DFT results

Within r²SCAN+rVV10, monoclinic Pb$_{13}$Bi$_{10}$Te$_{15}$ (Cm) is found to have a magnetic moment per atom of 0.05 μB/atom.